Task: estimate the r2SCAN result for ordered Sc0.5In0.5N (space group No. 156) (-2% biaxial strain parallel to (0001)).
Answer: volume 15 Å^3/atom

Task: estimate the revPBE result for CdY2Se4 (space group No. 156) (under 1.5 GPa pressure).
Answer: volume 34 Å^3/atom

Task: estimate the PBEsol result for Co7Pd (space group No. 69).
Answer: volume 11 Å^3/atom

Task: estimate the Stillinger-Weber (force field) result for ordered Cd0.5Zn0.5Se (space group No. 156).
Answer: volume 25 Å^3/atom